Relaxed structures from a DFT study of Al on Ta's site at the 1/2⟨111⟩ edge dislocation in Ta (Im-3m)

They can include metastable forms and reference structures, such as a clean host or a free molecule. Learned potentials proposed many of the starting structures, and made any amorphous part.

The defect in the dipole's cell (AlTa413), relaxed in PBEsol with the first 233 atoms held:
414
Lattice="32.7401 0 0 0.522 27.8847 -2.6796 0 0 8.0389" pbc="T T T"
Ta 11.855 17.828 -1.352
Ta 6.124 22.392 -1.351
Ta 9.01 22.459 -1.354
Ta 11.891 22.471 -1.352
Ta 3.021 26.77 -1.357
Ta 6.016 26.922 -1.368
Ta 8.977 27.024 -1.365
Ta 6.289 17.736 -1.341
Ta 9.064 17.816 -1.35
Ta 11.919 27.045 -1.347
Ta 14.866 26.98 -1.337
Ta 6.184 5.792 -0.051
Ta 9.29 5.956 -0.074
Ta 5.526 10.532 -0.064
Ta 8.22 10.731 -0.057
Ta 0.45 1.016 0.001
Ta 18.372 1.148 -0.014
Ta 3.452 1.175 -0.011
Ta 6.456 1.334 -0.024
Ta 15.372 1.312 -0.002
Ta 9.433 1.44 -0.022
Ta 12.394 1.43 0
Ta 24.4 5.441 -0.013
Ta 27.278 5.415 -0.011
Ta 30.16 5.448 -0.01
Ta 0.31 5.53 -0.017
Ta 21.514 5.519 -0.007
Ta 3.221 5.647 -0.031
Ta 18.609 5.633 0.006
Ta 15.654 5.775 0.022
Ta 32.836 10.195 -0.029
Ta 2.827 10.346 -0.049
Ta 16.301 10.52 0.037
Ta 13.612 10.721 0.035
Ta 10.917 10.816 -0.008
Ta 5.425 15.317 -0.012
Ta 8.166 15.443 -0.017
Ta 13.68 15.44 -0.005
Ta 10.923 15.487 -0.01
Ta 5.278 20.05 0.007
Ta 8.097 20.133 -0.005
Ta 13.757 20.134 -0.019
Ta 10.927 20.164 -0.012
Ta 5.075 24.625 -0.025
Ta 8.014 24.724 -0.022
Ta 13.852 24.733 -0.004
Ta 10.933 24.766 -0.014
Ta 12.561 5.95 0.053
Ta 7.46 8.271 1.176
Ta 10.058 8.4 1.231
Ta 26.304 3.124 1.326
Ta 29.222 3.143 1.336
Ta 23.382 3.18 1.318
Ta 32.152 3.226 1.341
Ta 20.44 3.291 1.316
Ta 2.375 3.358 1.334
Ta 17.459 3.445 1.331
Ta 5.379 3.523 1.317
Ta 14.437 3.62 1.349
Ta 8.407 3.675 1.308
Ta 11.422 3.705 1.332
Ta 26.337 7.727 1.329
Ta 29.168 7.74 1.324
Ta 23.509 7.775 1.338
Ta 31.992 7.807 1.313
Ta 2.052 7.918 1.29
Ta 4.8 8.064 1.252
Ta 4.556 12.866 1.307
Ta 7.261 13.045 1.297
Ta 10 13.134 1.318
Ta 7.211 17.77 1.335
Ta 9.994 17.827 1.328
Ta 12.784 17.816 1.326
Ta 4.193 22.325 1.336
Ta 7.087 22.419 1.327
Ta 9.971 22.469 1.326
Ta 12.85 22.462 1.329
Ta 4.022 26.824 1.318
Ta 15.854 26.941 1.343
Ta 7.006 26.964 1.311
Ta 9.959 27.041 1.319
Ta 12.899 27.032 1.338
Ta 20.7 7.869 1.353
Ta 17.931 8 1.388
Ta 15.235 8.176 1.435
Ta 15.479 12.982 1.357
Ta 12.756 13.113 1.352
Ta 4.455 17.65 1.35
Ta 12.629 8.385 1.503
Ta 4.202 5.692 2.644
Ta 7.202 5.856 2.614
Ta 10.363 5.958 2.646
Ta 1.011 10.242 2.645
Ta 3.728 10.404 2.624
Ta 6.424 10.602 2.617
Ta 9.121 10.777 2.63
Ta 1.449 1.067 2.677
Ta 4.454 1.229 2.664
Ta 16.371 1.258 2.674
Ta 7.45 1.376 2.654
Ta 13.385 1.398 2.68
Ta 10.42 1.453 2.664
Ta 25.359 5.426 2.667
Ta 28.238 5.42 2.67
Ta 22.477 5.488 2.669
Ta 31.122 5.47 2.668
Ta 1.277 5.566 2.659
Ta 19.581 5.592 2.681
Ta 16.645 5.724 2.694
Ta 13.601 5.907 2.734
Ta 17.199 10.456 2.713
Ta 14.51 10.66 2.716
Ta 11.815 10.803 2.696
Ta 3.613 15.205 2.676
Ta 6.336 15.366 2.664
Ta 14.595 15.405 2.675
Ta 9.084 15.467 2.664
Ta 11.843 15.481 2.672
Ta 6.216 20.083 2.682
Ta 9.04 20.15 2.671
Ta 11.871 20.161 2.666
Ta 3.096 24.533 2.661
Ta 6.058 24.664 2.655
Ta 8.988 24.746 2.66
Ta 14.828 24.707 2.678
Ta 11.906 24.763 2.67
Ta 8.321 8.349 3.827
Ta 5.696 8.124 3.917
Ta 27.276 3.122 4.009
Ta 21.424 3.248 3.995
Ta 24.357 3.154 4
Ta 30.196 3.165 4.017
Ta 0.395 3.265 4.02
Ta 3.371 3.411 4.008
Ta 18.457 3.39 4.005
Ta 6.389 3.582 3.99
Ta 15.448 3.561 4.022
Ta 9.412 3.696 3.997
Ta 12.428 3.689 4.02
Ta 27.281 7.724 4.008
Ta 0.189 7.84 3.988
Ta 21.633 7.833 4.026
Ta 24.45 7.754 4.015
Ta 30.111 7.757 4.001
Ta 2.975 7.963 3.957
Ta 10.906 8.393 4.021
Ta 2.755 12.745 3.994
Ta 5.456 12.93 3.983
Ta 8.17 13.087 3.979
Ta 10.92 13.139 4.009
Ta 13.668 13.081 4.038
Ta 5.37 17.695 4.024
Ta 8.136 17.797 4.011
Ta 10.925 17.831 4.008
Ta 13.711 17.797 4.004
Ta 5.159 22.36 4.012
Ta 8.049 22.442 4.005
Ta 13.809 22.446 4.009
Ta 10.931 22.473 4.006
Ta 2.019 26.716 4.007
Ta 5.021 26.875 3.994
Ta 16.845 26.896 4.022
Ta 7.993 26.998 3.992
Ta 10.939 27.048 4.005
Ta 13.882 27.01 4.021
Ta 18.849 7.953 4.055
Ta 16.126 8.109 4.093
Ta 13.497 8.335 4.184
Ta 17.372 1.202 5.349
Ta 5.456 1.284 5.339
Ta 8.444 1.413 5.335
Ta 26.318 5.417 5.347
Ta 29.198 5.43 5.35
Ta 23.439 5.462 5.347
Ta 32.085 5.498 5.346
Ta 2.246 5.605 5.333
Ta 5.189 5.74 5.317
Ta 8.249 5.922 5.276
Ta 1.921 10.292 5.318
Ta 4.627 10.466 5.299
Ta 7.32 10.672 5.3
Ta 10.018 10.806 5.327
Ta 7.25 15.409 5.342
Ta 10.004 15.482 5.346
Ta 12.814 20.15 5.343
Ta 9.983 20.16 5.349
Ta 4.088 24.581 5.337
Ta 7.038 24.697 5.336
Ta 9.961 24.76 5.342
Ta 32.195 0.968 5.363
Ta 2.45 1.121 5.352
Ta 11.407 1.449 5.353
Ta 14.378 1.357 5.36
Ta 20.549 5.554 5.356
Ta 17.63 5.677 5.368
Ta 14.644 5.837 5.394
Ta 11.507 5.959 5.377
Ta 18.097 10.394 5.388
Ta 15.404 10.589 5.397
Ta 12.712 10.77 5.39
Ta 4.518 15.263 5.351
Ta 12.762 15.465 5.354
Ta 4.345 20.013 5.374
Ta 7.156 20.11 5.358
Ta 12.879 24.753 5.352
Ta 9.189 8.391 6.52
Ta 3.892 8.011 6.624
Ta 6.586 8.191 6.572
Ta 25.331 3.135 6.682
Ta 28.249 3.129 6.692
Ta 22.405 3.211 6.675
Ta 31.172 3.193 6.699
Ta 1.382 3.31 6.697
Ta 19.451 3.338 6.679
Ta 4.373 3.466 6.682
Ta 16.456 3.501 6.696
Ta 7.401 3.637 6.664
Ta 10.419 3.708 6.684
Ta 13.432 3.663 6.708
Ta 25.393 7.737 6.691
Ta 28.225 7.728 6.686
Ta 22.569 7.802 6.701
Ta 31.052 7.78 6.677
Ta 1.123 7.877 6.66
Ta 19.771 7.909 6.722
Ta 3.656 12.804 6.67
Ta 6.357 12.991 6.659
Ta 14.575 13.037 6.719
Ta 9.083 13.117 6.666
Ta 11.839 13.132 6.7
Ta 17.023 8.051 6.76
Ta 14.357 8.252 6.83
Ta 11.758 8.401 6.805
Ta 25.488 17.117 -1.391
Ta 22.811 17.303 -1.397
Ta 20.11 17.489 -1.388
Ta 17.39 17.648 -1.372
Ta 14.635 17.768 -1.359
Ta 26.74 21.911 -1.37
Ta 23.593 22.028 -1.386
Ta 20.581 22.205 -1.367
Ta 17.657 22.335 -1.355
Ta 14.77 22.426 -1.351
Ta 26.798 26.425 -1.351
Ta 23.837 26.514 -1.366
Ta 20.848 26.679 -1.357
Ta 28.165 17.109 -1.322
Ta 30.869 17.236 -1.303
Ta 0.829 17.428 -1.308
Ta 3.542 17.598 -1.324
Ta 30.007 21.983 -1.295
Ta 33.036 22.152 -1.328
Ta 3.227 22.284 -1.34
Ta 29.766 26.48 -1.337
Ta 32.758 26.612 -1.346
Ta 17.846 26.845 -1.34
Ta 24.671 19.535 -0.192
Ta 22.069 19.774 -0.096
Ta 19.35 19.932 -0.055
Ta 27.266 0.837 -0.006
Ta 24.328 0.871 -0.025
Ta 30.214 0.892 0.003
Ta 21.37 0.986 -0.029
Ta 24.496 10.09 -0.007
Ta 27.284 10.058 -0.012
Ta 30.071 10.096 -0.015
Ta 21.731 10.192 0.005
Ta 19 10.337 0.022
Ta 27.293 14.738 -0.018
Ta 24.542 14.817 -0.031
Ta 30.03 14.814 0.019
Ta 21.823 14.96 -0.037
Ta 32.743 14.968 0.011
Ta 2.708 15.149 0
Ta 19.129 15.146 -0.02
Ta 16.417 15.311 -0.011
Ta 2.489 19.925 0.032
Ta 16.571 20.053 -0.031
Ta 25.785 24.167 -0.011
Ta 28.814 24.191 -0.001
Ta 22.771 24.312 -0.024
Ta 31.842 24.321 0
Ta 2.106 24.483 -0.015
Ta 19.764 24.492 -0.005
Ta 16.789 24.64 0.003
Ta 27.24 19.503 0.075
Ta 32.499 19.773 0.062
Ta 29.842 19.564 0.156
Ta 26.363 12.407 1.328
Ta 29.123 12.429 1.335
Ta 23.611 12.483 1.323
Ta 31.869 12.53 1.332
Ta 20.885 12.627 1.335
Ta 1.851 12.689 1.319
Ta 18.18 12.797 1.345
Ta 26.383 17.078 1.301
Ta 23.692 17.241 1.294
Ta 21.012 17.431 1.292
Ta 18.297 17.596 1.301
Ta 15.555 17.734 1.317
Ta 24.647 21.911 1.274
Ta 27.995 21.941 1.34
Ta 1.278 22.199 1.347
Ta 21.564 22.156 1.304
Ta 18.624 22.297 1.319
Ta 15.73 22.4 1.326
Ta 27.784 26.425 1.341
Ta 24.831 26.467 1.319
Ta 30.761 26.52 1.342
Ta 21.851 26.616 1.32
Ta 1.022 26.665 1.33
Ta 18.846 26.789 1.336
Ta 29.064 17.144 1.373
Ta 31.77 17.3 1.374
Ta 1.73 17.49 1.368
Ta 31.054 22.051 1.366
Al 25.508 19.41 2.52
Ta 22.928 19.721 2.537
Ta 25.454 14.769 2.649
Ta 22.732 14.914 2.642
Ta 20.243 19.886 2.62
Ta 17.501 20.015 2.645
Ta 23.798 24.225 2.637
Ta 25.31 0.848 2.66
Ta 28.246 0.845 2.679
Ta 22.36 0.939 2.651
Ta 31.202 0.927 2.684
Ta 19.375 1.092 2.661
Ta 25.423 10.072 2.67
Ta 28.213 10.063 2.668
Ta 30.996 10.125 2.661
Ta 22.65 10.152 2.68
Ta 19.906 10.286 2.695
Ta 28.202 14.768 2.678
Ta 30.936 14.857 2.698
Ta 0.903 15.031 2.686
Ta 20.03 15.087 2.654
Ta 17.324 15.259 2.666
Ta 0.649 19.827 2.731
Ta 3.41 19.97 2.702
Ta 14.697 20.112 2.658
Ta 26.803 24.145 2.685
Ta 29.818 24.221 2.687
Ta 20.762 24.432 2.669
Ta 32.844 24.376 2.675
Ta 17.773 24.596 2.681
Ta 28.093 19.518 2.805
Ta 30.72 19.643 2.789
Ta 25.705 21.882 3.944
Ta 24.529 12.448 4
Ta 27.285 12.404 4.008
Ta 30.041 12.454 4.013
Ta 21.791 12.576 4.008
Ta 32.78 12.579 4.008
Ta 19.08 12.738 4.021
Ta 16.38 12.921 4.033
Ta 27.29 17.086 4.001
Ta 24.581 17.158 3.971
Ta 29.975 17.183 4.048
Ta 21.899 17.375 3.965
Ta 2.636 17.545 4.041
Ta 19.202 17.542 3.979
Ta 16.473 17.694 3.992
Ta 22.561 22.095 3.973
Ta 32.042 22.105 4.043
Ta 2.255 22.241 4.024
Ta 19.593 22.254 3.999
Ta 16.693 22.37 4.006
Ta 25.816 26.44 3.999
Ta 28.771 26.446 4.024
Ta 22.852 26.556 3.995
Ta 31.753 26.559 4.018
Ta 19.847 26.733 4.009
Ta 32.671 17.362 4.054
Ta 28.95 21.937 4.066
Ta 23.855 19.647 5.143
Ta 26.448 19.474 5.237
Ta 26.288 0.835 5.346
Ta 23.345 0.898 5.333
Ta 20.375 1.034 5.335
Ta 26.353 10.06 5.348
Ta 29.143 10.075 5.346
Ta 31.917 10.157 5.336
Ta 23.629 14.836 5.331
Ta 26.367 14.764 5.34
Ta 20.926 15.027 5.329
Ta 18.227 15.201 5.343
Ta 21.179 19.833 5.277
Ta 18.429 19.978 5.32
Ta 15.635 20.085 5.335
Ta 24.794 24.2 5.332
Ta 1.108 24.428 5.35
Ta 21.772 24.371 5.344
Ta 29.229 0.865 5.361
Ta 23.571 10.119 5.356
Ta 20.816 10.235 5.369
Ta 29.122 14.782 5.374
Ta 31.84 14.911 5.374
Ta 1.805 15.088 5.363
Ta 15.507 15.361 5.352
Ta 31.613 19.708 5.446
Ta 1.572 19.877 5.4
Ta 27.793 24.168 5.356
Ta 30.822 24.261 5.366
Ta 18.766 24.546 5.357
Ta 15.806 24.677 5.361
Ta 29.01 19.511 5.509
Ta 25.445 12.426 6.682
Ta 28.204 12.408 6.69
Ta 22.701 12.523 6.684
Ta 30.955 12.49 6.693
Ta 0.946 12.632 6.683
Ta 19.982 12.684 6.697
Ta 17.28 12.857 6.708

The defect in the dipole's cell (AlTa413), relaxed in PBEsol with the first 231 atoms held:
414
Lattice="32.7401 0 0 0.522 27.8847 -2.6796 0 0 8.0389" pbc="T T T"
Ta 11.855 17.828 -1.352
Ta 14.636 17.769 -1.359
Ta 14.77 22.425 -1.352
Ta 9.01 22.459 -1.354
Ta 11.891 22.471 -1.352
Ta 6.016 26.922 -1.368
Ta 8.977 27.024 -1.365
Ta 6.289 17.736 -1.341
Ta 9.064 17.816 -1.35
Ta 11.919 27.045 -1.347
Ta 14.866 26.98 -1.337
Ta 6.184 5.792 -0.051
Ta 9.29 5.956 -0.074
Ta 5.526 10.532 -0.064
Ta 8.22 10.731 -0.057
Ta 18.372 1.148 -0.014
Ta 6.456 1.334 -0.024
Ta 15.372 1.312 -0.002
Ta 9.433 1.44 -0.022
Ta 12.394 1.43 0
Ta 24.4 5.441 -0.013
Ta 30.16 5.448 -0.01
Ta 0.31 5.53 -0.017
Ta 21.514 5.519 -0.007
Ta 3.221 5.647 -0.031
Ta 18.609 5.633 0.006
Ta 15.654 5.775 0.022
Ta 24.496 10.09 -0.008
Ta 27.282 10.057 -0.012
Ta 30.071 10.093 -0.016
Ta 21.73 10.191 0.004
Ta 32.836 10.195 -0.029
Ta 2.827 10.346 -0.049
Ta 18.999 10.337 0.022
Ta 16.301 10.52 0.037
Ta 13.612 10.721 0.035
Ta 10.917 10.816 -0.008
Ta 5.425 15.317 -0.012
Ta 16.416 15.313 -0.011
Ta 8.166 15.443 -0.017
Ta 13.68 15.44 -0.005
Ta 10.923 15.487 -0.01
Ta 8.097 20.133 -0.005
Ta 13.757 20.134 -0.019
Ta 16.574 20.053 -0.031
Ta 10.927 20.164 -0.012
Ta 16.786 24.638 0.001
Ta 8.014 24.724 -0.022
Ta 13.852 24.733 -0.004
Ta 10.933 24.766 -0.014
Ta 12.561 5.95 0.053
Ta 7.46 8.271 1.176
Ta 10.058 8.4 1.231
Ta 20.44 3.291 1.316
Ta 2.375 3.358 1.334
Ta 17.459 3.445 1.331
Ta 5.379 3.523 1.317
Ta 14.437 3.62 1.349
Ta 8.407 3.675 1.308
Ta 11.422 3.705 1.332
Ta 26.337 7.727 1.329
Ta 29.168 7.74 1.324
Ta 23.509 7.775 1.338
Ta 31.992 7.807 1.313
Ta 2.052 7.918 1.29
Ta 4.8 8.064 1.252
Ta 20.884 12.626 1.33
Ta 1.853 12.686 1.319
Ta 18.179 12.797 1.345
Ta 4.556 12.866 1.307
Ta 7.261 13.045 1.297
Ta 10 13.134 1.318
Ta 15.557 17.735 1.316
Ta 7.211 17.77 1.335
Ta 9.994 17.827 1.328
Ta 12.784 17.816 1.326
Ta 7.087 22.419 1.327
Ta 15.732 22.398 1.326
Ta 9.971 22.469 1.326
Ta 12.85 22.462 1.329
Ta 15.854 26.941 1.343
Ta 7.006 26.964 1.311
Ta 9.959 27.041 1.319
Ta 12.899 27.032 1.338
Ta 20.7 7.869 1.353
Ta 17.931 8 1.388
Ta 15.235 8.176 1.435
Ta 15.479 12.982 1.357
Ta 12.756 13.113 1.352
Ta 12.629 8.385 1.503
Ta 4.202 5.692 2.644
Ta 7.202 5.856 2.614
Ta 10.363 5.958 2.646
Ta 1.011 10.242 2.645
Ta 3.728 10.404 2.624
Ta 6.424 10.602 2.617
Ta 9.121 10.777 2.63
Ta 4.454 1.229 2.664
Ta 16.371 1.258 2.674
Ta 7.45 1.376 2.654
Ta 13.385 1.398 2.68
Ta 10.42 1.453 2.664
Ta 25.359 5.426 2.667
Ta 22.477 5.488 2.669
Ta 31.122 5.47 2.668
Ta 1.277 5.566 2.659
Ta 19.581 5.592 2.681
Ta 16.645 5.724 2.694
Ta 13.601 5.907 2.734
Ta 25.423 10.071 2.669
Ta 28.213 10.061 2.667
Ta 30.996 10.12 2.661
Ta 22.649 10.151 2.679
Ta 19.905 10.285 2.695
Ta 17.199 10.456 2.713
Ta 14.51 10.66 2.716
Ta 11.815 10.803 2.696
Ta 17.322 15.259 2.665
Ta 6.336 15.366 2.664
Ta 14.595 15.405 2.675
Ta 9.084 15.467 2.664
Ta 11.843 15.481 2.672
Ta 9.04 20.15 2.671
Ta 14.699 20.112 2.657
Ta 11.871 20.161 2.666
Ta 8.988 24.746 2.66
Ta 14.828 24.707 2.678
Ta 11.906 24.763 2.67
Ta 8.321 8.349 3.827
Ta 5.696 8.124 3.917
Ta 3.371 3.411 4.008
Ta 18.457 3.39 4.005
Ta 6.389 3.582 3.99
Ta 15.448 3.561 4.022
Ta 9.412 3.696 3.997
Ta 12.428 3.689 4.02
Ta 27.281 7.724 4.008
Ta 0.189 7.84 3.988
Ta 21.633 7.833 4.026
Ta 24.45 7.754 4.015
Ta 30.111 7.757 4.001
Ta 2.975 7.963 3.957
Ta 10.906 8.393 4.021
Ta 2.755 12.745 3.994
Ta 19.079 12.739 4.021
Ta 5.456 12.93 3.983
Ta 16.379 12.921 4.033
Ta 8.17 13.087 3.979
Ta 10.92 13.139 4.009
Ta 13.668 13.081 4.038
Ta 16.476 17.695 3.991
Ta 8.136 17.797 4.011
Ta 10.925 17.831 4.008
Ta 13.711 17.797 4.004
Ta 8.049 22.442 4.005
Ta 13.809 22.446 4.009
Ta 10.931 22.473 4.006
Ta 16.845 26.896 4.022
Ta 7.993 26.998 3.992
Ta 10.939 27.048 4.005
Ta 13.882 27.01 4.021
Ta 18.849 7.953 4.055
Ta 16.126 8.109 4.093
Ta 13.497 8.335 4.184
Ta 17.372 1.202 5.349
Ta 5.456 1.284 5.339
Ta 8.444 1.413 5.335
Ta 29.198 5.43 5.35
Ta 23.439 5.462 5.347
Ta 32.085 5.498 5.346
Ta 2.246 5.605 5.333
Ta 5.189 5.74 5.317
Ta 8.249 5.922 5.276
Ta 26.352 10.06 5.348
Ta 29.143 10.073 5.346
Ta 31.918 10.155 5.336
Ta 1.921 10.292 5.318
Ta 4.627 10.466 5.299
Ta 7.32 10.672 5.3
Ta 10.018 10.806 5.327
Ta 18.225 15.203 5.339
Ta 7.25 15.409 5.342
Ta 10.004 15.482 5.346
Ta 12.814 20.15 5.343
Ta 15.638 20.085 5.333
Ta 9.983 20.16 5.349
Ta 7.038 24.697 5.336
Ta 9.961 24.76 5.342
Ta 11.407 1.449 5.353
Ta 14.378 1.357 5.36
Ta 20.549 5.554 5.356
Ta 17.63 5.677 5.368
Ta 14.644 5.837 5.394
Ta 11.507 5.959 5.377
Ta 23.571 10.117 5.355
Ta 20.815 10.236 5.369
Ta 18.097 10.394 5.388
Ta 15.404 10.589 5.397
Ta 12.712 10.77 5.39
Ta 4.518 15.263 5.351
Ta 15.508 15.362 5.352
Ta 12.762 15.465 5.354
Ta 7.156 20.11 5.358
Ta 15.805 24.675 5.359
Ta 12.879 24.753 5.352
Ta 9.189 8.391 6.52
Ta 3.892 8.011 6.624
Ta 6.586 8.191 6.572
Ta 1.382 3.31 6.697
Ta 19.451 3.338 6.679
Ta 4.373 3.466 6.682
Ta 16.456 3.501 6.696
Ta 7.401 3.637 6.664
Ta 10.419 3.708 6.684
Ta 13.432 3.663 6.708
Ta 25.393 7.737 6.691
Ta 28.225 7.728 6.686
Ta 22.569 7.802 6.701
Ta 31.052 7.78 6.677
Ta 1.123 7.877 6.66
Ta 19.771 7.909 6.722
Ta 19.98 12.682 6.695
Ta 3.656 12.804 6.67
Ta 17.279 12.858 6.708
Ta 6.357 12.991 6.659
Ta 14.575 13.037 6.719
Ta 9.083 13.117 6.666
Ta 11.839 13.132 6.7
Ta 17.023 8.051 6.76
Ta 14.357 8.252 6.83
Ta 11.758 8.401 6.805
Ta 25.499 17.117 -1.405
Ta 22.805 17.294 -1.408
Ta 20.112 17.49 -1.395
Ta 17.392 17.649 -1.373
Ta 26.657 21.939 -1.426
Ta 23.55 22.043 -1.4
Ta 20.575 22.206 -1.373
Ta 17.658 22.331 -1.36
Ta 6.123 22.392 -1.35
Ta 26.804 26.434 -1.35
Ta 23.824 26.53 -1.362
Ta 29.777 26.492 -1.361
Ta 20.835 26.683 -1.351
Ta 3.018 26.768 -1.358
Ta 28.188 17.105 -1.331
Ta 30.885 17.214 -1.298
Ta 0.841 17.419 -1.298
Ta 3.547 17.599 -1.32
Ta 29.957 21.971 -1.274
Ta 33.02 22.146 -1.318
Ta 3.224 22.284 -1.338
Ta 32.754 26.6 -1.346
Ta 17.841 26.845 -1.34
Ta 24.722 19.534 -0.203
Ta 22.089 19.775 -0.097
Ta 19.362 19.929 -0.058
Ta 27.271 0.841 -0.011
Ta 24.33 0.878 -0.02
Ta 30.216 0.892 -0.003
Ta 0.449 1.013 -0.003
Ta 21.365 0.99 -0.023
Ta 3.452 1.175 -0.011
Ta 27.279 5.416 -0.011
Ta 24.542 14.804 -0.046
Ta 27.286 14.76 -0.017
Ta 30.033 14.808 0.019
Ta 21.829 14.964 -0.038
Ta 32.749 14.955 0.016
Ta 2.712 15.145 0.002
Ta 19.127 15.145 -0.026
Ta 27.305 19.551 -0.044
Ta 2.494 19.925 0.04
Ta 5.279 20.05 0.008
Ta 25.795 24.186 -0.012
Ta 28.803 24.242 -0.033
Ta 22.765 24.316 -0.018
Ta 31.806 24.295 -0.004
Ta 2.093 24.476 -0.016
Ta 19.753 24.495 -0.007
Ta 5.073 24.625 -0.025
Ta 32.513 19.757 0.085
Ta 29.898 19.536 0.197
Ta 26.304 3.126 1.329
Ta 29.223 3.143 1.333
Ta 23.382 3.179 1.32
Ta 32.154 3.227 1.339
Ta 26.364 12.412 1.322
Ta 29.12 12.426 1.331
Ta 23.612 12.482 1.32
Ta 31.868 12.523 1.332
Ta 26.398 17.106 1.285
Ta 23.701 17.223 1.277
Ta 21.008 17.427 1.278
Ta 18.302 17.599 1.301
Ta 24.559 21.966 1.256
Al 27.826 21.997 1.316
Ta 21.544 22.156 1.3
Ta 4.193 22.325 1.337
Ta 18.623 22.292 1.316
Ta 27.788 26.436 1.33
Ta 24.833 26.475 1.323
Ta 30.751 26.497 1.332
Ta 21.843 26.623 1.324
Ta 1.009 26.653 1.331
Ta 4.018 26.821 1.317
Ta 18.84 26.791 1.336
Ta 29.087 17.132 1.375
Ta 31.784 17.273 1.379
Ta 1.742 17.482 1.376
Ta 4.457 17.648 1.351
Ta 31.024 22.006 1.394
Ta 1.277 22.191 1.353
Ta 25.579 19.487 2.474
Ta 25.454 14.78 2.638
Ta 22.73 14.904 2.636
Ta 20.028 15.087 2.649
Ta 22.981 19.71 2.56
Ta 20.278 19.882 2.608
Ta 17.508 20.014 2.643
Ta 22.356 0.942 2.657
Ta 25.311 0.854 2.662
Ta 28.254 0.854 2.672
Ta 31.206 0.923 2.681
Ta 1.448 1.064 2.676
Ta 19.371 1.093 2.662
Ta 28.239 5.42 2.668
Ta 28.205 14.766 2.676
Ta 30.943 14.841 2.702
Ta 0.91 15.019 2.69
Ta 3.614 15.204 2.677
Ta 28.166 19.563 2.737
Ta 0.673 19.822 2.745
Ta 3.415 19.97 2.708
Ta 6.216 20.084 2.682
Ta 26.775 24.221 2.685
Ta 29.781 24.202 2.668
Ta 23.775 24.262 2.656
Ta 20.749 24.441 2.668
Ta 32.814 24.351 2.671
Ta 3.088 24.53 2.66
Ta 17.769 24.594 2.68
Ta 6.057 24.663 2.654
Ta 30.763 19.576 2.855
Ta 25.617 21.944 3.935
Ta 27.276 3.124 4.008
Ta 21.425 3.246 3.995
Ta 24.358 3.152 4.001
Ta 30.197 3.162 4.015
Ta 0.394 3.262 4.019
Ta 24.527 12.448 3.998
Ta 27.283 12.407 4.004
Ta 30.038 12.449 4.014
Ta 21.79 12.573 4.005
Ta 32.78 12.572 4.008
Ta 27.296 17.095 3.993
Ta 24.6 17.168 3.955
Ta 21.907 17.365 3.955
Ta 2.641 17.543 4.048
Ta 19.209 17.547 3.972
Ta 5.37 17.695 4.024
Ta 22.544 22.111 3.97
Ta 2.245 22.242 4.027
Ta 19.595 22.25 3.991
Ta 5.159 22.361 4.013
Ta 16.694 22.366 4.003
Ta 28.772 26.44 4.007
Ta 25.804 26.475 4.014
Ta 22.836 26.573 4.001
Ta 31.759 26.553 4.017
Ta 2.018 26.713 4.005
Ta 19.838 26.737 4.012
Ta 5.018 26.874 3.994
Ta 29.985 17.152 4.062
Ta 32.681 17.348 4.066
Ta 28.937 21.943 4.085
Ta 32.021 22.081 4.05
Ta 26.461 19.497 5.2
Ta 23.857 19.641 5.197
Ta 26.29 0.848 5.344
Ta 23.343 0.905 5.334
Ta 20.37 1.039 5.337
Ta 26.319 5.417 5.348
Ta 23.634 14.849 5.311
Ta 26.369 14.764 5.329
Ta 20.928 15.027 5.325
Ta 21.187 19.832 5.275
Ta 18.437 19.974 5.313
Ta 24.777 24.222 5.336
Ta 27.787 24.171 5.345
Ta 1.091 24.42 5.347
Ta 21.75 24.385 5.345
Ta 4.086 24.58 5.337
Ta 29.234 0.862 5.355
Ta 32.194 0.962 5.358
Ta 2.449 1.118 5.352
Ta 29.119 14.783 5.368
Ta 31.848 14.892 5.382
Ta 1.81 15.085 5.365
Ta 1.578 19.877 5.413
Ta 4.346 20.013 5.376
Ta 30.799 24.246 5.356
Ta 18.757 24.547 5.356
Ta 29.019 19.516 5.521
Ta 31.625 19.695 5.485
Ta 25.33 3.136 6.684
Ta 28.249 3.129 6.689
Ta 22.403 3.212 6.677
Ta 31.173 3.191 6.696
Ta 25.445 12.424 6.678
Ta 28.202 12.412 6.688
Ta 22.699 12.524 6.681
Ta 30.954 12.481 6.694
Ta 0.947 12.627 6.683
